DFT results

Calculations on antipolar orthorhombic (Pbca) Hf0.5Zr0.5O2 with Ti on 12.5% of the cation sites (clamped to the polar phase's (001) plane at 0% biaxial strain, in its own lowest orientation, one quasi-random Hf14Zr14Ti4O64 cell) with r2SCAN (remark: not checked against measurements) yield a calculated band gap (counting any defect levels) of 3.31 eV.
Calculations on the etch step (*Ge)2(*GeH)Ge(OCH3) + H2O(g) → (*Ge)2Ge(OCH3)(OH) + *GeH2 (H2O breaking the Ge-Ge dimer bond) on (2×1) Ge(100) with one hydrogen atom chemisorbed on each atom of the surface dimers (cell area 1.28 nm²) with HSE06-D3(BJ)//r²SCAN+rVV10 with a ωB97M-V cluster correction (remark: r2SCAN+rVV10 missed its lab check on barriers) yield an activation barrier (from the adsorbed state) of 1.38 eV, a transition-state energy (relative to the separated reactants) of 0.99 eV and a reverse barrier of 1.20 eV.
Calculations on a Li-for-Al substitution in alpha-Al₂O₃ (charge -1, spin 1/2, about C1 symmetry, nucleus: O with 3 Al at 1.80 to 1.86 Å and 1 Li at 2.23 Å, 2.69 Å from the atom with the most spin) with HSE06 yield a principal ¹⁷O hyperfine value (smallest in size) of 0.75 MHz, a principal ¹⁷O hyperfine value (middle in size) of 0.80 MHz, a principal ¹⁷O hyperfine value (largest in size) of -13.5 MHz and a core-polarization part of the isotropic ¹⁷O hyperfine coupling of 3.63 MHz.
Calculations on the reaction Ru(CH2CHCHCH2)(PhEt)* → Ru(CH2CHCHCH)(PhEt)* + H* on Ru(10-15) precovered with 1.2 PhEt per nm² (1.69 nm² cell, PhEt: ethylbenzene) with r²SCAN+rVV10//rev-vdW-DF2 (remark: the same calculation in rev-vdW-DF2 missed its lab check on clean surfaces' barriers; it binds differently on the clean surface) yield an energy of the transition state less that on the clean surface, both relative to the gas of -0.71 eV.
Calculations on an F atom (bonded to 2 In of the surface) of reacted F2 (split into 2 × F (on In)) on In₂O₃(111) (bixbyite, clean surface) (adsorbed at an areal density of 0.56/nm²) with r²SCAN ΔSCF on r²SCAN+rVV10 geometries (remark: its lab check passed, but had no case like this; other products may be lower) yield a core-level F 1s binding energy (from the vacuum level of the adsorbate-free surface, calibrated to one measured line) of 688.85 eV.
Calculations on the reaction La* + 3 Cl* + 2 CH3COOH(g) → La vacancy + LaCl(CH3COO)2(g) + 2 HCl(g) at a top La atom (originally bonded to 8 Cl) on LaCl₃(101̄0) slab (1.96 nm² supercell) with r²SCAN+rVV10 (remark: this method missed its lab check on which materials etch) yield an overall reaction energy per atom removed of 4.49 eV.
Calculations on the reaction CH3F* → CH3* + F* on Pt(111) with optB88-vdW//rev-vdW-DF2 (remark: not checked against measurements) yield a reaction energy (each species adsorbed separately) of 0.08 eV.
With RPBE at r²SCAN's lattice, we obtain for Ga on a lattice site next to Li in an interstitial position in Si-I (defect charge 0, point group C3v) a bond length Li-Ga (at the defect, 64-site cell, one k-point) of 2.399 Å.